DFT results

With r2SCAN+U, we obtain for CoPtGa2O6 in C2/c a crystal density of 7.34 g cm⁻³ and a ΔE vs. competing phases of 53 meV/atom.

Calculations on the manganese silicide Mn$_{8}$Si in #139 with r2SCAN yield a crystal density of 6.46 g cm⁻³, a ΔE vs. competing phases of 59 meV/atom, an atomisation energy per atom of 3.46 eV/atom and a Fermi-level density of states of 0.51 per eV per atom.

With r2SCAN, we obtain for the aluminum ruthenium oxide Al$_{2}$RuO$_{6}$ in #136 a crystal density of 4.91 g cm⁻³, a ΔE vs. competing phases of 50 meV/atom, an atomisation energy per atom of 5.59 eV/atom and a Fermi-level density of states of 0.21 per eV per atom.

With r2SCAN, we obtain for the nickel tantalum nitride NiTa$_{4}$N$_{3}$ in #194 a net spin moment of 0.00 μ_B/atom.

With r2SCAN+U, we obtain for the beryllium manganese fluoride BeMnF$_{6}$ in #9 a formation energy from the elements of -2.83 eV/atom.

With r2SCAN, we obtain for Al$_{3}$GeMgN$_{5}$ in #6 a crystal density of 3.77 g cm⁻³, a ΔE vs. competing phases of 11 meV/atom and an atomisation energy per atom of 5.29 eV/atom.

Calculations on the (01$\bar{1}$1) face of cesium rubidium iodide CsRb$_{2}$I$_{2}$ in #164 with r2SCAN+rVV10 yield a workfunction of 1.89 eV.

Calculations on the As$_{6}$B$_{16}$Cr$_{3}$V$_{33}$(001) surface in #79 (no spin) with r2SCAN yield a specific surface energy of 2.45 J m⁻².

Calculations on the potassium cobalt nitride KCo$_{2}$N$_{2}$ in #140 with r2SCAN yield a mean atomic volume of 16.9 Å^3/atom.

With r2SCAN, we obtain for the Ti-Fe-Rh-Sn compound Ti$_{4}$Fe$_{3}$Rh$_{4}$Sn$_{4}$ in #215 a formation energy from the elements of -0.53 eV/atom.

With r2SCAN+rVV10, we obtain for HfOSe in #198 a G-modulus of 62 GPa and an E-modulus of 164 GPa.

Calculations on Al$_{2}$Ga$_{4}$S$_{3}$Te$_{3}$ in #36 with G0W0@r2SCAN (with r2SCAN's spin-orbit coupling added) yield a calculated E$_{g}$^dir (G0W0+SOC) of 2.13 eV and a calculated minimum direct gap minus fundamental gap from G0W0 with spin-orbit coupling of 0.09 eV.

With PBEsol, we obtain for zinc-blende MnN a G-modulus of 33 GPa and an E-modulus of 95 GPa.

With r2SCAN, we obtain for CrMnNbNiTi in #11 a site magnetic moment (max.) of 2.64 Bohr magnetons, a μ_0M_s of 0.05 T and a magnitude of the spin polarization at the Fermi level of 14 %.

Calculations on the (110) surface of NaBaTaTcO6 in F-43m with r2SCAN yield a specific surface energy of 1.39 J m⁻².

With r2SCAN, we obtain for La$_{3}$SbSi$_{3}$ in #63 a crystal density of 5.42 g cm⁻³, a ΔE vs. competing phases of 65 meV/atom, an atomisation energy per atom of 4.97 eV/atom and a Fermi-level density of states of 0.44 per eV per atom.